DFT results

formula & space group & case & functional & remark & result \\
\hline
α-cristobalite SiO2(101) slab with single (Q3) silanols at a coverage of 4.9 nm⁻² & - & C atom (in C4H13HfN2O; bonded to 3 H and N; C-N 1.47 Å; one of 3 alike) of the adsorbed product of the step O-Hf(C5H5)(NMe2)2* + H2O → O-Hf(NMe2)2(OH)* + CpH (earlier: HfCp(NMe2)3 binds at O-H and loses NMe2 as HNMe2), surface concentration Γ = 0.61 nm⁻² & r2SCAN ΔSCF on r2SCAN+rVV10 geometries & not checked against measurements; the product may have lower forms & ΔBE(C 1s) vs. C bonded to 3 H and 1 N in HfCp(NMe2)3(g) 0.23 eV; initial-state C 1s CLS (ref.: C bonded to 3 H and N in gas-phase HfCp(NMe2)3) 0.66 eV; final-state term of ΔEB(C 1s) relative to C bonded to 3 H and N in gaseous Hf(C5H5)(NMe2)3 -0.43 eV \\
amorphous InGaZnO4 of low density (5.24 g/cm³) & - & In atom (neighbours O at 2.10, 2.12, 2.20 and 2.33 Å; nearest metal Zn at 3.15 Å; 2.35 Å from the defect) with the most spin in its sphere at an O vacancy holding one H (charge 0; as H on metal; the missing O was bonded to 1 In, 1 Ga and 1 Zn; nearest metals Ga at 1.9 Å, Zn at 2.3 Å, In at 2.3 Å, Zn at 2.7 Å and In at 3.2 Å) & HSE06 on r2SCAN geometries & a learned potential made the glass; it may ionize in a larger cell; this form is never the stable one in HSE06 & site-projected s spin magnetisation (PAW sphere) 0.250 electrons; atomic p spin population (PAW sphere) 0.083 electrons; local d spin magnetization in the PAW sphere 0.001 electrons \\
monoclinic HfO2 & P2_1/c & substitutional Cr on the Hf site, charge 0, spin 1, about C1 symmetry, nucleus: O with 3 Hf at 2.06 to 2.12 Å, 2.76 Å from the atom with the most spin & HSE06 hybrid DFT & - & ¹⁷O A-tensor eigenvalue of smallest magnitude -1.50 MHz; intermediate-magnitude principal value of the ¹⁷O hyperfine tensor -1.73 MHz; ¹⁷O A-tensor eigenvalue of largest magnitude -5.30 MHz; A_iso^core(¹⁷O) 0.53 MHz \\
formation of the CrO2⁺/Cl⁻ ion pair in electron collisions with free CrO2Cl molecules & - & - & B2GP-PLYP-D3(BJ)//ωB97X-D3(BJ) & not checked against measurements; the double hybrid and the other functionals disagree; spin-contaminated & thermodynamic threshold energy at 0 K 7.25 eV \\
WC & P-6m2 & dissolved Mn, rich limits set by the pure elements or spontaneous vacancies, ignoring other compounds & optB86b-vdW on r2SCAN geometries & not checked against measurements & Q_int (equilibrium, W-rich, from the most stable site) 8.23 eV; Q_int (equilibrium, C-rich, from the most stable site) 8.72 eV \\
substitutional fluorine impurity (F_O) in an amorphous oxide of In and Zn in the atomic ratio 2:1 & - & O site, original bond lengths 1.90 Å (Zn), 2.05 Å (In), 2.08 Å (In), Fermi energy at the CBM, relative to ½F2 and ½O2 & HSE06 (relaxed in HSE06) & a learned potential made the glass; not checked against measurements; one site in one model; the ion has left its site, so it's more like an interstitial near a neutral vacancy; includes a lasting rearrangement of the glass & charged-state formation energy (q = -1) 0.30 eV \\
the reaction H2O* + O* → 2 OH* on Ru(10-11) & - & - & r2SCAN+rVV10//rev-vdW-DF2 & not checked against measurements & surface reaction energy ΔE, each adsorbate in its own cell -0.36 eV \\
gas-phase dissociation InMe2F⁺ → InMe2⁺ + F & - & - & ωB97M-V//ωB97X-D3(BJ) & not checked against measurements & dissociation energy at 0 K 1.94 eV \\
α-Al2O3 & - & vacant O site, charge +2, atom: Al with 5 O at 1.78 to 1.94 Å, 2.2 Å from the defect & PBEsol ΔSCF on r2SCAN geometries & such values missed their lab check, which had only other elements & EB(Al 2p) − EB(Al 2p, perfect crystal) 1.03 eV \\
Ru(CH2C(CH)CH2)(CO)3(ad) → Ru(CO)3(ad) + CH2C(CH)CH2(ad) on RuAl(100) (Al-terminated) & - & - & harmonic transition-state theory on r2SCAN+rVV10//rev-vdW-DF2 & the same calculation in rev-vdW-DF2 missed its lab check on barriers & log10 of the forward rate constant in s⁻¹ at 200 °C 8.4; log10 of the forward rate constant in s⁻¹ at 300 °C 9.3; log10 of the forward rate constant in s⁻¹ at 400 °C 9.9; log10(k_rev/s⁻¹) at 300 °C, per site at unit coverages 2.6 \\
rs-Al0.75Sc0.25N with 50 cation% Ga & - & cell and ions relaxed to zero stress, single Ga24Sc12Al12N48 SQS cell & DFT (PBEsol) & - & a-axis length 4.253 angstrom \\
4H-SiC(0001), with one H on each top Si atom, after adsorbing 6.1 H per nm² & - & reaction 1/2 H2(g) → H(surface), 0.98 nm² slab cell & RPBE//r2SCAN+rVV10 & r2SCAN+rVV10 missed its lab check on metals; a rebuilt layer, which a real surface needn't reach; on the hexagonally stacked one of this polytype's two terraces & average reaction energy from zero to this coverage 0.26 eV; mean differential reaction energy over the coverage step from 4.1 per nm² to this coverage 0.00 eV \\
(Zn, Si)-codoped w-AlN with Zn on 25% and Si on 25% of cation sites & - & cell and ions relaxed to zero stress, single Al24Zn12Si12N48 SQS cell & HSE06 hybrid DFT & the same calculation in r2SCAN+rVV10 missed its lab check & squared thickness-mode coupling factor k_t² 3.5 % \\
the gas-phase reaction [Mg(OtBu)2]2 → 2 Mg(OtBu)2 & - & - & a collision-limit estimate on ωB97M-V//PBE0-D3(BJ) & not checked against measurements & log10 of the upper limit to the high-pressure-limit rate constant (s⁻¹) at 200 °C -13.3; log10 of the upper limit to the high-pressure-limit rate constant (s⁻¹) at 300 °C -7.5; log10 of the upper limit to the high-pressure-limit rate constant (s⁻¹) at 400 °C -3.4 \\
[Co(NH3)(H2O)5]²⁺ in aqueous solution & - & octahedrally coordinated, quartet spin state & B3LYP-D4/C-PCM with 12 explicit outer waters & - & Co–NH₃ distance (mean) 2.127 angstrom; average Co–Ow bond distance 2.156 angstrom; H-bond count with outer waters (solute as donor) 11; nHB accepted from outer-shell waters 4 \\
Nb adatom on a free-standing 1H-WSe2 monolayer with a V_Se2 column vacancy (top and bottom Se of the same column missing) & - & - & rev-vdW-DF2 on r2SCAN+rVV10 geometries & not checked against measurements; leaving the opening costs more & trans-sheet penetration energy barrier measured from the as-landed position 2.18 eV \\
GaN in the flat-layer P6_3/mmc-type hexagonal structure (planarity imposed), 8.33% of cation sites occupied by Y & - & film constrained in plane to the (0001) net of the wurtzite phase, equibiaxial strain +3%, alloy modeled by one Ga44Y4N48 SQS & HSE06 on r2SCAN+rVV10 geometries & not checked against measurements & ΔEv (Ev minus that of the wurtzite film, anion-referenced) 0.39 eV; CBM relative to the wurtzite film's CBM (anion-aligned) 0.28 eV \\
c-Si & - & Al on a lattice site next to an interstitial Cu atom, C3v-symmetric defect, net charge 0 & PBEsol at r2SCAN's lattice & - & d_min(Al–Si) at the defect (64-atom host supercell, 1 k-point) 2.360 angstrom \\
clean Cu(111) surface & - & reaction C6H13S* + H2 → HexSH + H* at a full inhibitor layer of hexanethiol (bound by HexSH → C6H13S* + ½ H2; 6.1 per nm²), in-plane cell area 1.48 nm² & rev-vdW-DF2//r2SCAN+rVV10 & r2SCAN+rVV10 missed its lab check on layers' densities and losses; a higher saddle may lie on the way & TS energy relative to separated reactants 1.18 eV; largest barrier from any local minimum along the path 0.79 eV \\
the product complex of the gas-phase reaction SiCl3(CH2CH2CH3) + Si(NH2)3 → SiCl2(CH2CH2CH3) + SiCl(NH2)3 & - & doublet; second reactant: a molecular model of a K centre, which is a threefold Si with an unpaired electron; surface modeled: silicon nitride & ωB97X-D3(BJ) & - & r_Si–Cl (bond cleaved in the reaction) 4.54 angstrom; Mayer bond order of the reaction's scissile Si–Cl bond 0.00; Si-Cl internuclear distance for the bond formed in going from reactants to products 2.07 angstrom; MBO of the Si–Cl bond that forms in the reaction 1.09 \\
gas-phase dissociative electron attachment e⁻ + ZrCl3(NEtMe) → ZrCl3⁻ + NEtMe & - & - & r2SCAN-D4//ωB97X-D3(BJ) & not checked against measurements; a ground state's spin is unsure & thermodynamic threshold energy at 0 K 2.42 eV \\
RhAl & Pm-3m & randomly placed Cu atoms on Al sites, 2.8 per 100 lattice sites, or 6% of the Al sites & DFT (PBEsol) & - & mass density 8.37 g/cm3; volume change relative to the perfect crystal with the same number of lattice sites (uncertainty at least 0.5 percentage points) -0.2 % \\
the reaction CH3I* → CH3* + I* on Si-terminated MnP-type RhSi(011) (axes b < a < c) & - & - & RPBE//rev-vdW-DF2 & - & ETS − EIS, with the adsorbed reactant as initial state 0.67 eV; ETS relative to the gas-phase reactant 0.65 eV \\
layered hexagonal AlN (constrained planar) with 16.7% of the cations replaced by B in complete columns along the c axis & - & no applied stress or strain, modeled with an Al40B8N48 cell & r2SCAN+rVV10 & - & unit-cell volume per cation site 18.35 Å³; c/a axial ratio 1.366 \\
surface-bound Nb(CH2) on silicon-terminated NbSi2(10-12) & - & - & rev-vdW-DF2 & - & q_Bader(ads) -0.30 e; ΔΦ upon adsorption (1 adsorbate per 1.53 nm²) -0.53 eV; upper end of the adsorbate's harmonic vibrational spectrum 2988 cm-1 \\
AlAuLa & Pnma & r2SCAN-optimized geometry with lattice parameters b < c < a & r2SCAN+SOC + Boltzmann transport with a constant mean free path & the same calculation in r2SCAN missed its lab check & normal Hall coefficient at 295 K (low field along a, negative for n-type conduction) 2.04 ×10⁻¹⁰ m³/C; low-field ordinary Hall constant at 295 K for a field applied along the b direction (positive if hole-like) -0.457 ×10⁻¹⁰ m³/C; ordinary weak-field Hall coefficient at 295 K with the field along the c axis (negative for electron-like carriers) 3.75 ×10⁻¹⁰ m³/C; ordinary Hall effect (OHE) coefficient averaged over orientations at 295 K (weak field, negative for electrons) 1.78 ×10⁻¹⁰ m³/C \\
amorphous TiO2 with 4.1×10¹⁴ OH/cm² & - & reaction O-H* + HfCp(NMe2)3 → O-Hf(C5H5)(NMe2)2* + HNMe2 (HfCp(NMe2)3 = (cyclopentadienyl)tris(dimethylamido)hafnium), 1.46 nm² supercell, gas pressure 10 Pa & transition-state theory on optB88-vdW//r2SCAN+rVV10 & r2SCAN+rVV10 missed its lab check on sticking probabilities; an upper limit; no saddle was found; one patch of a glass that a learned potential made & log10 of the reaction probability at 250 °C 0.0 \\
bilayer of MoSSe (Se-Mo-S from the bottom) on MoSe2 midway between AbA BaB and AbA CbC stacking & - & sites labeled bottom to top, uppercase for anions and lowercase for cations, strained to the same lattice parameter & rev-vdW-DF2 & not checked against measurements; sensitive to the choice of valence shells & relative energy with respect to AbA BaB stacking 26.30 meV per unit cell; interlayer spacing d (between the facing atomic planes) 3.331 angstrom \\
dissociative electron attachment to gas-phase SiCl2I2 yielding I⁻ and SiCl2I & - & - & r2SCAN-D4//ωB97X-D3(BJ) & not checked against measurements & thermodynamic threshold energy at 0 K -0.15 eV \\
gaseous Al(nacnac)3 & - & nacnac: N,N'-dimethyl-2,4-pentanediiminato & PBE0-D3(BJ) & - & dipole moment 0.13 D; orbital energy of the HOMO -4.97 eV; computed H-L gap 4.43 eV; E_ZPE 1542.5 kJ/mol; standard entropy S° at 298 K 798 J/(mol K); harmonic IR peak position of the most intense band 1631 cm-1 \\
gas-phase ion-pair formation e⁻ + Rh(Me-amd)(C2H4) → Rh(Me-amd)⁻ + C2H4⁺ + e⁻ & - & Me-amd: N,N'-dimethylacetamidinato & r2SCAN-D4//ωB97X-D3(BJ) & not checked against measurements; a ground state's spin is unsure & thermodynamic threshold energy at 0 K 11.92 eV \\
the gas-phase reaction cod → cyclo[CCCH2CH2CHCHCH2CH2] + H2 & - & cod: 1,5-cyclooctadiene & CCSD(T)//PBE0-D3(BJ) & not checked against measurements & ΔrH(298 K) 192.2 kJ/mol \\